DFT (PBEsol) run on Sr2TiRuO6 (P4/mmm), at a pressure of 1.5 GPa finished: computed band gap = 0.00 eV
HSE06 hybrid DFT run on BVO4 (I-4) finished: computed band gap = 4.40 eV
revTPSS run on La3Si2N3O4 (Immm), (001)-plane biaxial strain: +0.75% finished: computed band gap = 1.05 eV
PBE0 run on K3ClI2 (P-3m1), (11-20)-plane biaxial strain: +2.4% finished: computed band gap = 5.33 eV
DFT (PBEsol) run on ZrTi2N3 (P-3m1), (0001)-plane biaxial strain: -1.5% finished: computed band gap = 0.00 eV
HSE06+SOC run on PtOTe (P3m1) finished: computed band gap = 0.00 eV
HSE06@PBE run on LiAgGeS3 (P21) finished: computed band gap = 2.86 eV
HSE06@PBE run on GeSi3O8 (P3), at 6 GPa finished: computed band gap = 6.92 eV
SCAN run on HfZrW2Mo2 (Imm2), +2.25% (001) biaxial strain, out-of-plane dimension fixed finished: computed band gap = 0.00 eV
RPBE run on ZrSiC2 (P63mc) finished: computed band gap = 0.72 eV
DFT (PBE) run on TeMoN2Br2 (P-6m2) finished: computed band gap = 0.00 eV
revPBE+SOC run on rock-salt AgCl (Fm-3m), on the lattice of NaCl finished: computed band gap = 1.01 eV; vs experimental value: unstrained AgCl (Fm-3m): band gap = 3.2 eV (298 K)
HSE06@PBE run on GaAlN2 (P3m1), +3% (0001) biaxial strain, out-of-plane dimension fixed finished: computed band gap = 3.67 eV
HSE06@PBE run on Al6Te3SeS2, 2D form finished: computed band gap = 2.38 eV
GLLB-SC run on In3GaO6 (R3) finished: computed band gap = 3.27 eV
RPBE run on rhombohedral BiFeO3 (R3c), -4.5% biaxial strain in the (0001) plane, other dimensions held (remark: not the ground state) finished: computed band gap = 0.00 eV